Relaxed structures from a DFT study of Er on Si's site in SiC (P63mc); 4H polytype, quasi-cubic (k) Si site

They can include metastable forms, forms that only their symmetry keeps from distorting, and reference structures, such as a clean host or a free molecule. Many lattices were held, and may come from another functional.

A supercell with the defect (36 C, 1 Er and 35 Si atoms, charge +1, net moment 2 μB), relaxed in r2SCAN:
72
Lattice="9.228 0 0 4.614 7.9917 0 0 0 10.0714" pbc="T T T"
Si 4.615 2.664 0.012
Si 7.679 2.714 0.032
Si 10.779 2.713 0.031
Si 6.19 5.293 0.031
Si 9.229 5.328 0.005
Si 12.268 5.293 0.032
Si 7.74 7.978 0.032
Si 10.718 7.978 0.031
C 4.615 2.664 1.889
C 7.695 2.664 1.902
C 10.763 2.664 1.902
C 6.155 5.332 1.902
C 9.229 5.328 1.883
C 12.303 5.332 1.902
C 7.689 7.989 1.902
C 10.769 7.989 1.902
C 0.001 0 2.067
Si 3.079 1.778 2.525
Si 6.151 1.778 2.525
Si 4.615 4.438 2.525
Si 7.696 4.443 2.527
Si 10.762 4.443 2.527
Si 9.229 7.098 2.527
Si 9.229 1.766 2.561
Si 6.144 7.11 2.561
Si 12.314 7.109 2.561
C 3.077 1.776 4.414
C 6.154 1.776 4.414
C 4.615 4.441 4.414
C 7.697 4.443 4.405
C 10.762 4.443 4.405
C 9.229 7.098 4.405
C 9.229 1.789 4.453
C 6.164 7.098 4.453
C 12.294 7.098 4.453
Si 4.615 2.664 5.034
Si 7.69 2.676 5.027
Si 10.769 2.676 5.027
Si 6.163 5.321 5.027
Si 9.229 5.328 5.033
Si 12.296 5.321 5.027
Si 7.702 7.987 5.027
Si 10.756 7.987 5.027
Si 0.001 0 5.05
C 4.615 2.664 6.928
C 7.688 2.686 6.902
C 10.77 2.686 6.903
C 6.171 5.315 6.903
C 9.229 5.328 6.924
C 12.288 5.315 6.902
C 7.711 7.984 6.902
C 10.747 7.984 6.903
C 0.001 0 7.018
Si 1.605 0.927 7.5
Si 4.615 0.889 7.546
Si 7.625 0.927 7.499
Si 3.077 3.552 7.546
Si 6.153 3.552 7.546
Si 9.229 3.554 7.541
Si 4.615 6.14 7.499
Si 7.692 6.216 7.541
Si 10.766 6.216 7.541
C 1.845 1.065 9.34
C 7.384 1.065 9.34
C 4.615 5.862 9.34
C 4.615 0.895 9.444
C 3.083 3.549 9.444
C 6.148 3.549 9.444
C 9.229 3.548 9.444
C 7.687 6.219 9.444
C 10.771 6.218 9.444
Er 0.001 0 9.904

A supercell with the defect (128 C, 1 Er and 127 Si atoms, charge +1, net moment 2 μB), relaxed in r2SCAN:
256
Lattice="12.304 0 0 6.152 10.6556 0 0 0 20.1428" pbc="T T T"
Si 3.137 0.005 0.016
Si 1.573 2.712 0.016
Si 4.62 2.667 0.004
Si 7.68 2.669 0.005
Si 10.739 2.737 0.025
Si 6.151 5.316 0.006
Si 9.244 5.337 0.016
Si 12.307 5.335 0.007
Si 15.368 5.331 0.014
Si 7.744 7.931 0.026
Si 16.867 7.927 0.026
Si 10.775 7.99 0.007
Si 13.833 7.987 0.007
Si 12.301 10.644 0.014
Si 15.3 10.647 0.025
C 3.081 0 1.895
C 1.54 2.668 1.895
C 4.615 2.665 1.889
C 7.691 2.665 1.888
C 10.767 2.667 1.897
C 6.153 5.329 1.888
C 9.232 5.331 1.895
C 12.306 5.328 1.891
C 15.379 5.331 1.895
C 7.694 7.991 1.897
C 10.768 7.993 1.891
C 13.843 7.992 1.891
C 16.916 7.991 1.897
C 12.306 10.653 1.895
C 15.378 10.654 1.897
C 0.001 0.001 2.048
Si 3.079 1.778 2.529
Si 6.153 1.777 2.525
Si 9.227 1.779 2.53
Si 4.615 4.441 2.525
Si 7.692 4.441 2.525
Si 10.77 4.445 2.536
Si 13.844 4.443 2.533
Si 6.154 7.102 2.53
Si 9.235 7.106 2.536
Si 12.306 7.105 2.528
Si 15.377 7.104 2.536
Si 10.769 9.768 2.533
Si 13.84 9.766 2.536
Si 12.309 1.771 2.552
Si 7.688 9.776 2.552
Si 16.926 9.774 2.555
C 3.078 1.778 4.419
C 6.155 1.779 4.415
C 9.233 1.778 4.419
C 12.307 1.796 4.441
C 4.617 4.442 4.415
C 7.693 4.442 4.415
C 10.769 4.444 4.421
C 13.846 4.444 4.42
C 6.155 7.108 4.418
C 9.233 7.105 4.421
C 12.307 7.106 4.417
C 15.382 7.105 4.421
C 7.708 9.762 4.441
C 10.771 9.77 4.42
C 13.843 9.769 4.421
C 16.906 9.762 4.442
Si 0.003 0.002 5.038
Si 6.154 0.003 5.044
Si 4.616 2.665 5.042
Si 7.692 2.665 5.042
Si 3.079 5.329 5.044
Si 6.154 5.33 5.042
Si 9.229 5.329 5.044
Si 12.307 5.33 5.045
Si 10.769 7.993 5.045
Si 13.843 7.993 5.045
Si 3.082 0 5.052
Si 9.226 0 5.052
Si 1.541 2.669 5.052
Si 10.768 2.669 5.052
Si 4.613 7.991 5.052
Si 7.695 7.992 5.052
C 0.001 0.001 6.928
C 3.079 0.002 6.934
C 6.153 0.002 6.928
C 9.226 0.003 6.934
C 1.542 2.666 6.934
C 4.615 2.665 6.927
C 7.691 2.665 6.927
C 10.764 2.666 6.934
C 3.078 5.328 6.928
C 6.153 5.328 6.927
C 9.228 5.328 6.928
C 12.305 5.328 6.928
C 4.615 7.989 6.934
C 7.691 7.989 6.934
C 10.767 7.992 6.928
C 13.843 7.992 6.928
Si 1.538 0.888 7.559
Si 4.614 0.889 7.56
Si 7.689 0.889 7.56
Si 10.767 0.888 7.559
Si 3.077 3.551 7.56
Si 6.152 3.552 7.556
Si 9.227 3.552 7.56
Si 12.304 3.551 7.559
Si 4.615 6.214 7.56
Si 7.689 6.215 7.56
Si 10.765 6.215 7.557
Si 13.843 6.215 7.557
Si 6.152 8.88 7.559
Si 9.228 8.88 7.559
Si 12.304 8.88 7.557
Si 15.38 8.88 7.559
C 6.15 3.55 9.449
C 10.764 6.214 9.448
C 13.841 6.214 9.448
C 12.302 8.879 9.448
C 1.536 0.886 9.452
C 4.612 0.887 9.452
C 7.688 0.887 9.451
C 10.764 0.886 9.452
C 3.075 3.55 9.452
C 9.226 3.55 9.452
C 12.302 3.55 9.451
C 4.613 6.214 9.451
C 7.688 6.214 9.451
C 6.15 8.878 9.452
C 9.226 8.878 9.451
C 15.378 8.878 9.45
Si -0.001 -0.001 10.07
Si 3.075 -0.001 10.071
Si 6.151 0 10.069
Si 9.227 -0.001 10.07
Si 1.537 2.663 10.071
Si 4.614 2.663 10.071
Si 7.688 2.664 10.07
Si 10.766 2.663 10.071
Si 3.076 5.326 10.069
Si 6.151 5.326 10.07
Si 9.227 5.327 10.069
Si 12.303 5.328 10.067
Si 4.613 7.991 10.07
Si 7.689 7.992 10.07
Si 10.766 7.991 10.067
Si 13.84 7.99 10.067
C 0 0 11.96
C 3.074 -0.001 11.961
C 6.151 0 11.956
C 9.228 -0.001 11.96
C 1.536 2.663 11.961
C 4.614 2.664 11.959
C 7.689 2.664 11.958
C 10.767 2.663 11.961
C 3.076 5.327 11.956
C 6.152 5.326 11.958
C 9.227 5.327 11.955
C 12.304 5.329 11.954
C 4.613 7.992 11.96
C 7.69 7.993 11.961
C 10.767 7.991 11.954
C 13.84 7.991 11.953
Si 3.078 1.777 12.583
Si 6.152 1.776 12.585
Si 9.227 1.777 12.581
Si 12.305 1.773 12.587
Si 4.614 4.44 12.584
Si 7.691 4.44 12.584
Si 10.767 4.443 12.578
Si 13.842 4.442 12.58
Si 6.152 7.102 12.581
Si 9.232 7.103 12.578
Si 12.304 7.104 12.581
Si 15.377 7.103 12.578
Si 7.688 9.77 12.586
Si 10.768 9.766 12.579
Si 13.84 9.766 12.578
Si 16.921 9.769 12.585
C 3.078 1.778 14.478
C 6.153 1.777 14.481
C 9.228 1.778 14.477
C 12.305 1.773 14.492
C 4.615 4.441 14.481
C 7.692 4.442 14.48
C 10.769 4.447 14.471
C 13.842 4.446 14.472
C 6.154 7.103 14.476
C 9.236 7.104 14.471
C 12.305 7.105 14.478
C 15.375 7.103 14.47
C 7.688 9.771 14.491
C 10.771 9.765 14.472
C 13.838 9.765 14.47
C 16.922 9.77 14.489
Si 0 0 15.118
Si 4.615 2.665 15.101
Si 7.689 2.665 15.098
Si 10.764 2.676 15.081
Si 13.845 2.673 15.087
Si 6.152 5.327 15.098
Si 9.231 5.329 15.093
Si 12.305 5.331 15.097
Si 15.379 5.328 15.094
Si 7.699 7.984 15.08
Si 10.769 7.991 15.096
Si 13.84 7.991 15.096
Si 16.91 7.984 15.079
Si 9.238 10.654 15.086
Si 12.304 10.654 15.094
Si 15.369 10.653 15.08
C 4.613 2.663 16.993
C 7.689 2.664 16.992
C 10.762 2.69 16.965
C 13.844 2.685 16.969
C 6.152 5.327 16.991
C 9.232 5.33 16.983
C 12.304 5.331 16.99
C 15.376 5.328 16.984
C 7.711 7.975 16.964
C 10.769 7.99 16.989
C 13.839 7.99 16.989
C 16.897 7.975 16.963
C 9.247 10.646 16.969
C 15.354 10.645 16.963
C 12.302 10.652 16.984
C 18.453 10.654 17.085
Si 1.609 0.928 17.592
Si 4.624 0.887 17.619
Si 7.675 0.887 17.613
Si 10.691 0.93 17.561
Si 3.08 3.561 17.619
Si 6.15 3.55 17.622
Si 9.22 3.563 17.612
Si 12.305 3.557 17.612
Si 4.606 6.202 17.612
Si 7.696 6.203 17.611
Si 10.767 6.216 17.619
Si 13.841 6.215 17.62
Si 6.151 8.795 17.555
Si 9.234 8.877 17.611
Si 12.303 8.879 17.62
Si 15.373 8.875 17.608
C 1.813 1.043 19.427
C 10.431 1.076 19.403
C 6.15 8.487 19.4
C 4.655 0.89 19.514
C 7.649 0.894 19.51
C 12.306 3.548 19.514
C 3.098 3.586 19.515
C 6.15 3.551 19.516
C 9.202 3.584 19.511
C 4.6 6.179 19.51
C 7.704 6.178 19.51
C 10.769 6.217 19.518
C 13.84 6.217 19.517
C 9.227 8.882 19.514
C 12.304 8.877 19.517
C 15.382 8.881 19.513
Er 18.427 10.637 19.951

A supercell with the defect (36 C, 1 Er and 35 Si atoms, charge +1, net moment 2 μB), relaxed in HSE06 with r2SCAN's correction to the forces for the k-mesh:
72
Lattice="9.2062 0 0 4.6031 7.9728 0 0 0 10.0483" pbc="T T T"
Si 4.6 2.655 0.009
Si 7.657 2.708 0.033
Si 10.75 2.706 0.031
Si 6.174 5.277 0.032
Si 9.203 5.313 0.002
Si 12.232 5.277 0.033
Si 7.719 7.955 0.032
Si 10.686 7.954 0.032
C 4.603 2.657 1.882
C 7.676 2.657 1.897
C 10.736 2.657 1.897
C 6.14 5.318 1.898
C 9.206 5.314 1.876
C 12.273 5.318 1.898
C 7.67 7.968 1.897
C 10.742 7.968 1.898
C 0 -0.001 2.047
Si 3.073 1.775 2.518
Si 6.138 1.775 2.518
Si 4.606 4.429 2.518
Si 7.68 4.434 2.521
Si 10.738 4.434 2.521
Si 9.209 7.082 2.521
Si 9.209 1.762 2.553
Si 6.13 7.095 2.552
Si 12.288 7.095 2.553
C 3.075 1.777 4.402
C 6.144 1.777 4.402
C 9.212 1.789 4.44
C 4.609 4.435 4.402
C 7.684 4.439 4.394
C 10.741 4.439 4.393
C 6.153 7.087 4.44
C 9.212 7.086 4.393
C 12.271 7.087 4.44
Si 0.003 0.004 5.038
Si 4.606 2.661 5.021
Si 7.673 2.673 5.013
Si 10.745 2.673 5.013
Si 6.15 5.311 5.013
Si 9.209 5.318 5.021
Si 12.268 5.311 5.012
Si 7.686 7.971 5.013
Si 10.732 7.971 5.013
C 4.604 2.658 6.911
C 7.67 2.68 6.884
C 10.744 2.68 6.884
C 6.156 5.302 6.885
C 9.207 5.315 6.908
C 12.257 5.302 6.884
C 7.693 7.964 6.884
C 10.72 7.964 6.884
C 0 0 7.005
Si 1.6 0.922 7.478
Si 4.601 0.883 7.528
Si 7.601 0.922 7.476
Si 3.067 3.541 7.528
Si 6.135 3.541 7.528
Si 9.204 3.542 7.523
Si 4.601 6.122 7.476
Si 7.671 6.198 7.522
Si 10.737 6.198 7.522
C 1.837 1.058 9.317
C 7.354 1.06 9.316
C 4.597 5.837 9.317
C 4.597 0.887 9.42
C 3.069 3.535 9.42
C 6.126 3.535 9.42
C 9.2 3.533 9.42
C 7.662 6.198 9.42
C 10.738 6.198 9.42
Er 13.805 7.971 9.861

A supercell with the defect (36 C, 1 Er and 35 Si atoms, charge +1, net moment 2 μB), relaxed in PBEsol with r2SCAN's correction to the forces for the k-mesh:
72
Lattice="9.2371 0 0 4.6185 7.9995 0 0 0 10.0796" pbc="T T T"
Si 4.615 2.665 0.01
Si 7.681 2.708 0.027
Si 10.782 2.719 0.029
Si 6.181 5.301 0.026
Si 9.23 5.33 0.001
Si 12.279 5.304 0.027
Si 7.745 7.977 0.031
Si 10.73 7.98 0.026
C 4.617 2.665 1.889
C 7.699 2.665 1.902
C 10.771 2.665 1.902
C 6.158 5.334 1.901
C 9.235 5.331 1.881
C 12.313 5.334 1.902
C 7.694 7.994 1.903
C 10.777 7.994 1.902
C 4.618 7.997 2.078
Si 3.083 1.78 2.525
Si 6.157 1.779 2.525
Si 4.62 4.443 2.526
Si 7.703 4.448 2.525
Si 10.773 4.449 2.526
Si 9.239 7.104 2.526
Si 9.237 1.774 2.561
Si 6.156 7.112 2.561
Si 12.322 7.113 2.56
C 3.085 1.783 4.415
C 6.164 1.783 4.416
C 4.624 4.45 4.416
C 7.709 4.453 4.406
C 10.777 4.454 4.405
C 9.244 7.109 4.406
C 9.243 1.796 4.455
C 6.175 7.109 4.454
C 12.312 7.111 4.455
Si 4.621 2.67 5.037
Si 7.697 2.682 5.029
Si 10.782 2.683 5.027
Si 6.17 5.327 5.031
Si 9.239 5.336 5.035
Si 12.309 5.328 5.03
Si 7.713 7.998 5.027
Si 10.769 7.998 5.03
Si 0.004 0.003 5.052
C 4.619 2.665 6.932
C 7.695 2.687 6.907
C 10.78 2.691 6.904
C 6.176 5.318 6.907
C 9.237 5.332 6.927
C 12.298 5.32 6.906
C 7.721 7.989 6.904
C 10.758 7.989 6.907
C 0.003 0 7.014
Si 1.603 0.924 7.496
Si 7.634 0.921 7.507
Si 9.234 3.554 7.544
Si 4.616 6.146 7.511
Si 7.695 6.217 7.545
Si 10.773 6.217 7.546
Si 4.618 0.886 7.553
Si 3.078 3.554 7.553
Si 6.155 3.552 7.554
C 1.855 1.071 9.336
C 7.392 1.052 9.345
C 4.608 5.885 9.349
C 9.228 3.544 9.447
C 7.685 6.217 9.448
C 10.769 6.215 9.448
C 4.612 0.89 9.45
C 3.078 3.549 9.45
C 6.145 3.548 9.451
Er 0.014 0.014 9.92
